DFT results

Crystal & Space group & Case & Functional & Remark & Result \\
\hline
a free-standing (010) film of 2 cation layers cut from antipolar orthorhombic (Pbca) HfO2 & - & indexed on a 10.0 × 5.2 × 5.0 Å cell, bare & r2SCAN+rVV10 & not checked against measurements; the film left that phase as it relaxed, and what it became depends on the search & effective co-ordination number of cation layer 1, counting inwards from each face and averaging the two 5.3 \\
amorphous oxide of Ga and Zn in the atomic ratio 2:1 & - & O atom (neighbours Ga at 1.80 Å (which has 4 O), Zn at 1.89 Å (4 O), Zn at 1.93 Å (4 O); 3.23 Å from the defect) at interstitial H (charge -1; as H on metal; nearest metals Ga at 1.6 Å, Ga at 2.1 Å, Ga at 2.9 Å, Zn at 3.1 Å and Zn at 3.2 Å) & r²SCAN & such values missed their lab check; a learned potential made the glass; usually not the lowest form at this charge; includes a lasting rearrangement of the glass & oxygen-17 quadrupolar coupling C_Q 5.22 MHz; EFG asymmetry parameter η 0.38 \\
Ni substituting for one Si atom at a depth of 0.6 Å in Co/Si-terminated CoSi(100) & - & - & rev-vdW-DF2 & this method missed its lab check on pure metals & E_seg (vs. equivalent site 4.4 Å deep, negative when this site is preferred) -0.06 eV \\
Sr₂Pd intermetallic & Pnma & r2SCAN cell and atomic positions, with c > a > b & LAK & - & Sharvin conductance per unit area through the (111) plane 0.173 ×10¹⁵ S/m² \\
Si₂H₆ on the bare cobalt (0001) surface & - & non-dissociative adsorption, θ = 1.19 nm⁻² & r2SCAN+rVV10 & partly dissociated, with a bond stretched by over 18%; at best metastable, as a reacted form is lower in r2SCAN+rVV10; some Bader basins are ill defined & Bader net charge on the adsorbed molecule or its fragments -0.04 e \\
ScNi₂Ga intermetallic & Fm3̄m & - & PBEsol + Boltzmann transport with electron-phonon scattering & the same calculation in r2SCAN missed its lab check & electron-phonon resistivity ρe-ph at T = 295 K 19.4 μΩ·cm; λ_mfp at 295 K, from ρλ/ρe-ph 4.46 nm \\
polar orthorhombic (Pca21) HfO2 with Sc on 6.25% of the cation sites and compensating vacancies on 1.56% of the O sites & - & (111) film at -1% biaxial strain, one quasi-random Hf30Sc2O63 cell, single domain, axis 1 the long one and 3 along the polarization as counted from fluorite & LDA & not checked against measurements & e33 -1.42 C/m2; e31 -0.90 C/m2; e32 -1.29 C/m2; e15 -0.09 C/m2; e24 0.70 C/m2 \\
amorphous 10:1:1 indium-gallium-zinc oxide & - & O atom (bonded to 2 In and 1 Zn; to 3 In and 1 Zn without the defect; 3.51 Å from the defect) at interstitial H (charge -1; as a hydroxyl; nearest metals In at 2.4 Å, In at 2.5 Å, In at 2.6 Å, In at 2.7 Å and In at 2.9 Å) & HSE06 on r2SCAN geometries & such values missed their lab check; a learned potential made the glass; the structure isn't a minimum in HSE06; it may ionize in a larger cell; metals trap two of the electrons, and in HSE06 such forms are almost never as stable as charge +1; includes a lasting rearrangement of the glass & oxygen-17 quadrupolar coupling C_Q 5.13 MHz \\